Q: What does r2SCAN+rVV10 give for PrGdCl3 (space group No. 12)?
A: The effective mass of holes at 5° to the a-axis is 2.7 m_0, the mh* (∥ b) is 3.7 m_0 and the hole mass 5° off the ab-plane normal is 18 m_0.

Task: estimate the r2SCAN+U result for TiVO3 (space group R3c).
Answer: hole effective mass in the ab plane 4.6 m_0 and m*h,∥c 1.5 m_0

Q: What does r²SCAN give for CsK3Au2H6 (space group No. 164)?
A: The hole effective mass in the ab plane is 2.0 m_0 and the m*h,∥c is 2.9 m_0.

Task: estimate the r2SCAN+U result for Mn2ZrF8 (space group No. 82).
Answer: hole effective mass in the ab plane 6.9 m_0

Task: estimate the r²SCAN result for SrMnOS (space group No. 62).
Answer: hole effective mass along the a axis 5.2 m_0, mh* (∥ b) 8.9 m_0 and m*h,∥c 9.0 m_0

Task: estimate the r²SCAN result for Ba3Y2O6 (space group I4/mmm).
Answer: hole effective mass in the ab plane 1.1 m_0

Task: estimate the r²SCAN result for Ba2PbWO6 (space group C2/m).
Answer: hole band mass in a direction inclined at 6° to [001] 0.43 m_0, hole mass 6° off the bc-plane normal 0.48 m_0 and mh* (∥ b) 0.58 m_0

Task: estimate the r²SCAN result for NaGdTiO4 (space group P4/nmm).
Answer: hole effective mass in the ab plane 2.5 m_0 and m*h,∥c 44 m_0

Task: estimate the r²SCAN result for Ca2[B3O3(OH)6](OH)·3H2O (space group P-1).
Answer: effective mass of holes at an angle of 2° to [111] 9.1 m_0 and effective mass of holes at an angle of 4° to [1−10] 20 m_0

Task: estimate the r2SCAN+rVV10 result for Nb3SeBr3Cl4 (space group No. 156).
Answer: hole effective mass in the ab plane 8.8 m_0 and m*h,∥c 11 m_0

Q: What does r2SCAN+U give for AgFeF4 (space group Cmcm)?
A: The m*h,∥c is 5.3 m_0, the hole effective mass along the a axis is 6.3 m_0 and the mh* (∥ b) is 46 m_0.

Q: What does r2SCAN+rVV10 give for Rb2CeAcS4 (space group No. 10)?
A: The mh* (∥ b) is 30 m_0.

Q: What does r2SCAN+U give for CaFeO2Cl (space group C2/m)?
A: The mh* (∥ b) is 16 m_0 and the effective mass of holes at 3° to the a-axis is 27 m_0.

Task: estimate the r²SCAN result for GdAlH6 (space group No. 166).
Answer: hole effective mass in the ab plane 1.1 m_0 and m*h,∥c 0.62 m_0

Task: estimate the r2SCAN+U result for MgMn4Ta4Nb4O24 (space group No. 1).
Answer: hole mass 16° off the bc-plane normal 4.6 m_0 and effective mass of holes at 16° to the b-axis 26 m_0

Task: estimate the r²SCAN result for Cs3RbK2F6 (space group No. 12).
Answer: effective hole mass mh parallel to [10−1] 3.0 m_0, mh* (∥ b) 21 m_0 and effective hole mass mh parallel to [101] 22 m_0

Task: estimate the r2SCAN+rVV10 result for C10H10Cl4N4Zn (space group No. 15).
Answer: effective mass of holes at 4° to the a-axis 16 m_0 and mh* (∥ b) 18 m_0

Task: estimate the r²SCAN result for Ra3Ir2H12 (space group P-3m1).
Answer: hole effective mass in the ab plane 18 m_0 and m*h,∥c 14 m_0

Task: estimate the r²SCAN result for ordered Rb0.4Li0.6Cl (space group No. 71).
Answer: mh* (∥ b) 2.4 m_0

Task: estimate the r2SCAN+rVV10 result for HgRe2O8 (space group No. 147).
Answer: hole effective mass in the ab plane 4.3 m_0 and m*h,∥c 5.8 m_0

Task: estimate the r2SCAN+rVV10 result for AuIn5Te8 (space group No. 111).
Answer: hole effective mass in the ab plane 0.54 m_0 and m*h,∥c 1.8 m_0

Q: What does r²SCAN give for Na3Rh3PuS8 (space group R-3m)?
A: The hole effective mass in the ab plane is 7.4 m_0 and the m*h,∥c is 15 m_0.

Task: estimate the r2SCAN+U result for CuFe2(P2O7)2 (space group No. 14).
Answer: effective mass of holes at 9° to the a-axis 4.8 m_0, mh* (∥ b) 4.9 m_0 and hole mass 9° off the ab-plane normal 15 m_0

Task: estimate the r2SCAN+rVV10 result for CsRb3Ag2P2 (space group No. 6).
Answer: effective mass of holes at 4° to the a-axis 2.0 m_0, hole mass 4° off the ab-plane normal 3.1 m_0 and mh* (∥ b) 4.2 m_0

Q: What does r²SCAN give for YInTeO6 (space group No. 149)?
A: The hole effective mass in the ab plane is 8.7 m_0 and the m*h,∥c is 4.9 m_0.

Q: What does r2SCAN+rVV10 give for BaIn2Te2S2 (space group No. 66)?
A: The m*h,∥c is 0.40 m_0, the hole effective mass along the a axis is 1.6 m_0 and the mh* (∥ b) is 6.2 m_0.

Task: estimate the r2SCAN+U result for CaFeSbO5 (space group No. 15).
Answer: hole mass 19° off the ab-plane normal 1.7 m_0, effective mass of holes at 19° to the a-axis 5.2 m_0 and mh* (∥ b) 10 m_0

Q: What does r2SCAN+rVV10 give for MgB4O5(OH)4·7H2O (space group P-1)?
A: The effective mass of holes at an angle of 2° to [011] is 5.8 m_0.

Q: What does r2SCAN+U give for Cs3Rb3ZnCoO5 (space group No. 8)?
A: The effective mass of holes at an angle of 5° to [101] is 30 m_0 and the effective mass of holes at an angle of 3° to [10−1] is 39 m_0.

Task: estimate the r2SCAN+U result for FeHfSbO6 (space group P42nm).
Answer: hole effective mass in the ab plane 1.8 m_0 and m*h,∥c 2.2 m_0

Task: estimate the r²SCAN result for TlCO3 (space group No. 148).
Answer: hole effective mass in the ab plane 3.0 m_0 and m*h,∥c 3.2 m_0

Task: estimate the r²SCAN result for CsLa(SO4)2 (space group No. 147).
Answer: hole effective mass in the ab plane 5.9 m_0 and m*h,∥c 5.5 m_0